Q: What does r²SCAN with half a core hole give for an O atom (of a hydroxyl; neighbours In at 2.11 Å (which has 6 O), In at 2.29 Å (6 O), In at 2.38 Å (6 O); H at 0.980 Å; 0.98 Å from the defect) at interstitial H (charge +1; as a hydroxyl; nearest metals In at 2.4 Å, In at 2.6 Å, In at 2.7 Å, Ga at 2.8 Å and Ga at 2.8 Å) in amorphous multicomponent oxide with In, Ga and Zn cations in a mole ratio of 4:1:1 (1 eV broadening, energy scale calibrated to ZnO's measured peak) (remark: not checked against measurements; a learned potential made the glass; includes a lasting rearrangement of the glass)?
A: The X-ray absorption cross-section σ at O K-edge peak 1 of 2 is 0.70 Mb and the σ_peak (O K-edge, 2nd of 2 peaks) is 1.52 Mb.

Task: estimate the r²SCAN with half a core hole result for an O atom (neighbours Ga at 1.89 Å (which has 4 O), Zn at 1.97 Å (4 O), In at 2.13 Å (5 O), In at 2.21 Å (5 O); 2.91 Å from the defect) at an O vacancy (charge +2; the missing O was bonded to 1 In, 1 Ga and 2 Zn; nearest metals Zn at 2.1 Å, In at 2.5 Å, Ga at 2.6 Å, Zn at 2.7 Å and Zn at 3.5 Å) in amorphous multicomponent oxide with In, Ga and Zn cations in a mole ratio of 4:2:3 (1 eV broadening, energy scale calibrated to ZnO's measured peak) (remark: not checked against measurements; a learned potential made the glass; includes a lasting rearrangement of the glass).
Answer: X-ray absorption cross-section σ at O K-edge peak 1 of 2 1.34 Mb and σ_peak (O K-edge, 2nd of 2 peaks) 0.90 Mb

Task: estimate the r²SCAN with half a core hole result for an O atom (neighbours Ga at 1.86 Å (which has 4 O), Ga at 1.98 Å (5 O), In at 2.18 Å (6 O), In at 2.26 Å (5 O); 3.97 Å from the defect) at an O vacancy (charge 0; the missing O was bonded to 2 In and 1 Ga; nearest metals In at 1.7 Å, In at 1.9 Å, Ga at 2.6 Å, Ga at 3.1 Å and Ga at 3.4 Å) in amorphous In-Ga-Zn oxide (In:Ga:Zn = 3:2:1) (1 eV broadening, energy scale calibrated to ZnO's measured peak) (remark: not checked against measurements; a learned potential made the glass).
Answer: X-ray absorption cross-section σ at O K-edge peak 1 of 4 1.17 Mb, σ_peak (O K-edge, 2nd of 4 peaks) 0.91 Mb, σ_peak (O K-edge XAS, peak 3 of 4) 0.87 Mb and O K-edge XAS intensity at the top of peak 4 of 4 (as a cross section) 0.79 Mb

Q: What does r²SCAN with a full core hole give for an O atom (neighbours Zn at 1.96 Å (which has 4 O), Zn at 2.03 Å (4 O), Zn at 2.05 Å (4 O), Zn at 2.24 Å (5 O)) in a-In-Zn-O (cation ratio In:Zn = 1:2) (defect-free, quenched sample 2, 1 eV broadening, energy scale calibrated to ZnO's measured peak) (remark: not checked against measurements; a learned potential made the glass)?
A: The X-ray absorption cross-section σ at O K-edge peak 1 of 3 is 1.15 Mb, the σ_peak (O K-edge, 2nd of 3 peaks) is 0.71 Mb and the σ_peak (O K-edge XAS, peak 3 of 3) is 0.44 Mb.

Q: What does LAK with a full core hole on r²SCAN geometries give for an O atom (neighbours Zn at 1.88 Å (which has 3 O), Zn at 1.99 Å (4 O), In at 2.25 Å (6 O), In at 2.53 Å (5 O); 2.4 Å from the defect) at an O vacancy (charge +2; the missing O was bonded to 1 Ga and 3 Zn; nearest metals Zn at 2.1 Å, Zn at 2.3 Å, Ga at 2.9 Å, Zn at 2.9 Å and Zn at 3.4 Å) in amorphous multicomponent oxide with In, Ga and Zn cations in a mole ratio of 1:1:2 (1 eV broadening, energy scale calibrated to ZnO's measured peak) (remark: not checked against measurements; a learned potential made the glass)?
A: The X-ray absorption cross-section σ at O K-edge peak 1 of 3 is 1.26 Mb, the σ_peak (O K-edge, 2nd of 3 peaks) is 0.78 Mb and the σ_peak (O K-edge XAS, peak 3 of 3) is 0.40 Mb.

Q: What does r²SCAN with half a core hole give for an O atom (of a hydroxyl; neighbours Ga at 1.88 Å (which has 4 O), Ga at 1.93 Å (5 O); H at 0.973 Å; 0.97 Å from the defect) at interstitial H (charge +1; as a hydroxyl; nearest metals Ga at 2.5 Å, Ga at 2.6 Å, Ga at 2.7 Å, Zn at 2.9 Å and Ga at 2.9 Å) in amorphous Ga-Zn oxide (Ga:Zn = 2:1) (1 eV broadening, energy scale calibrated to ZnO's measured peak) (remark: not checked against measurements; a learned potential made the glass; includes a lasting rearrangement of the glass)?
A: The X-ray absorption cross-section σ at O K-edge peak 1 of 2 is 1.51 Mb and the σ_peak (O K-edge, 2nd of 2 peaks) is 0.60 Mb.

Q: What does LAK with a full core hole on r²SCAN geometries give for an O atom (neighbours Ga at 1.96 Å (which has 5 O), In at 2.16 Å (6 O), In at 2.21 Å (6 O), In at 2.26 Å (5 O)) in amorphous InGaZnO4 quenched at 3 K/ps (defect-free, quenched sample 6, 1 eV broadening, energy scale calibrated to ZnO's measured peak) (remark: not checked against measurements; a learned potential made the glass)?
A: The X-ray absorption cross-section σ at O K-edge peak 1 of 3 is 1.25 Mb, the σ_peak (O K-edge, 2nd of 3 peaks) is 0.71 Mb and the σ_peak (O K-edge XAS, peak 3 of 3) is 0.59 Mb.

Q: What does r²SCAN with half a core hole give for an O atom (neighbours Ga at 1.81 Å (which has 4 O), Ga at 1.96 Å (5 O), Ga at 1.98 Å (5 O)) in a-In-Ga-O (cation ratio In:Ga = 1:5) (defect-free, quenched sample 2, 1 eV broadening, energy scale calibrated to ZnO's measured peak) (remark: not checked against measurements; a learned potential made the glass)?
A: The X-ray absorption cross-section σ at O K-edge peak 1 of 2 is 0.96 Mb and the σ_peak (O K-edge, 2nd of 2 peaks) is 1.26 Mb.